DFT results

Compound, System, Method, Remark, Result
an O vacancy with added 2 F near the interface of amorphous La2O3 on amorphous SiO2, 1.8 Å into the amorphous La2O3 from interface 1, HISS, one site in one model; a nearby site is lower; a lower state of another sort isn't counted; includes a wider rearrangement of the stack; not checked against measurements, energy released on binding 2 free F atoms at constant charge +1 11.43 eV
(V_O + 2F) defect near the interface of amorphous HfO2 with a WS2 monolayer, 1.1 Å into the amorphous HfO2 from interface 1, HSE06+D3(BJ), one site in one model; the defect moves or rebonds away from this site; a lower structure may be missing; not checked against measurements, binding energy (positive if bound) relative to 2 free F atoms (Fermi level at the VBM of monolayer WS2) 6.48 eV; binding energy (positive if bound) relative to 2 free F atoms (Fermi level at mid-gap of monolayer WS2) 8.55 eV; binding energy (positive if bound) relative to 2 free F atoms (Fermi level at the CBM of monolayer WS2) 10.62 eV
"O-deficient site (V_O) with 2 F added, close to the a-HfO2/a-SiO2 interface", 2.0 Å into the amorphous HfO2 from interface 1, HISS, one site in one model; the defect moves or rebonds away from this site; a lower structure may be missing; not checked against measurements, "energy released on binding 2 free F atoms at constant charge +2 6.14 eV; binding energy of 2 F relative to free atoms (positive = bound), with the Fermi level at the valence band maximum of amorphous HfO2 6.14 eV; total binding energy with respect to 2 isolated F atoms (positive = stable), Fermi level at the middle of the a-HfO2 band gap 9.35 eV"
an O vacancy with added 2 F near the interface of amorphous SiO2 on monolayer MoS2, 1.8 Å into the amorphous SiO2 from interface 1, r²SCAN+rVV10, one site in one model; includes a wider rearrangement of the stack; not checked against measurements, binding energy (positive if bound) relative to 2 free F atoms (Fermi level at the VBM of monolayer MoS2) 11.70 eV
normal Ge–Ge bond carrying 2 additional F atoms close to the interface of GeO2 on Ge(001), 1.1 Å into the Ge from interface 1, hybrid DFT (HSE06), one site in one model; not checked against measurements, "energy released on binding 2 free F atoms at constant charge 0 7.60 eV; energy released on binding 2 free F atoms, E_F = E_VBM of Ge 7.60 eV; binding energy relative to 2 free F atoms (positive if bound), Fermi level at mid-gap of Ge 7.60 eV; binding energy w.r.t. 2 gas-phase F atoms (positive when bound), Fermi level at the conduction band edge of Ge 7.60 eV"
V_As with 2 F added near the interface of Al2O3 on Ga-terminated GaAs(001), "1.7 Å into the GaAs from interface 1, the upper cation-terminated (001) face of GaAs against Al2O3", hybrid DFT (HSE06), one site in one model; includes a wider rearrangement of the stack; not checked against measurements, energy released on binding 2 free F atoms at constant charge -1 9.80 eV